First-principles data

compound, symmetry, case, functional, remark, heat of formation [eV per atom], measured
orthorhombic Al₆Pt₂NiRu₃, Cmmm, -, TPSS, doubtful: it includes the strain energy of another functional's geometry, -0.84, -
triclinic SnGe₂Te₃, P1, "50% unlike-species pairs, P1 ordering", PBEsol, -, -0.15, -
orthorhombic WCdMg₂O₆, Imm2, -, PBEsol, -, -2.02, -
LiSbO2, P4mm, -, rev-vdW-DF2, -, -1.66, -
orthorhombic Cu₂Cs₂Br₃Cl₃, Fmm2, -, PBEsol, -, -1.15, -
trigonal CrHfN₂, P3̄m1, -, SevenNet-l3i5 (machine-learned potential), -, -0.78, -
monoclinic Fe₁₁Mo₆B₅, C2/m, -, PBE, -, -0.15, -
monoclinic InSc₂N₃, C2/m, -, optB88-vdW, doubtful: it includes the strain energy of another functional's geometry, -1.42, -
orthorhombic GaB₅N₄Sb₂, Amm2, -, r2SCAN+D3(BJ), doubtful: it includes the strain energy of another functional's geometry, 0.18, -
IrCuAl, Fmmm, -, r2SCAN, doubtful: it includes the strain energy of another functional's geometry, -0.10, -
Hf2SSeTe2, Cm, -, LDA, doubtful: it includes the strain energy of another functional's geometry, -1.14, -
trigonal HfO₂, P3₂21, -, SCAN, doubtful: it includes the strain energy of another functional's geometry, -3.53, HfO2 (phase not stated): formation enthalpy -1113 kJ/mol (298 K)
cubic FeNi, Pm3̄m, -, PBEsol, doubtful: it includes the strain energy of another functional's geometry, 0.13, -
Cd5S2Se2Te, I-4m2, -, PBE, -, -0.58, -
orthorhombic ReMo₂WS₈, Imm2, -, optB88-vdW, -, -0.95, -
rhombohedral Hf₅CN₄, R3̄m, -, PET-OMat-S (machine-learned potential), -, -1.67, -
trigonal Zn₃HgS₃Se, P3m1, -, PBEsol, -, -0.61, -
GaSb3N4, P-43m, -, r2SCAN, -, 0.77, -
SnSiGe2, P-4m2, -, PBEsol, -, 0.07, -
cubic AlZnPt, F4̄3m, -, rSCAN, -, -0.66, -
trigonal PbHf₂Sr₃O₉, P3̄m1, -, PBEsol, -, -2.89, -
hexagonal PbMn₆Ge, P6̄m2, -, LDA, doubtful: it includes the strain energy of another functional's geometry, 0.34, -
hexagonal ZnNiAg, P6̄2m, -, SevenNet-0 (machine-learned potential), -, 0.02, -
rhombohedral ordered Ga₀.₈Al₀.₂As, R3m, -, PBEsol, doubtful: it includes the strain energy of another functional's geometry, -0.33, -
monoclinic ordered Ge₀.₅Si₀.₅O₂, P2₁, -, MACE-MPA-0 (machine-learned potential), -, -2.38, -
CuZnO2, Pmma, -, rev-vdW-DF2, -, -0.83, -
trigonal Mo₂SSe₂Te, P3m1, -, rSCAN, doubtful: it includes the strain energy of another functional's geometry, -0.66, -
cubic Ca₂OsLiO₆, Fm3̄m, -, PBEsol, -, -2.04, -
orthorhombic WHfO₄, Pmmm, -, PBE, doubtful: it includes the strain energy of another functional's geometry, -2.50, -
Ag2In2Bi, Cm, -, AM05, doubtful: it includes the strain energy of another functional's geometry, 0.07, -
hexagonal V₂LaSr₃O₉, P6₃/mmc, -, PBE+U, -, -3.02, -
orthorhombic ordered CdSe₀.₇₅Te₀.₂₅, Pmm2, -, PET-MAD-S 1.6 (machine-learned potential), -, -0.71, -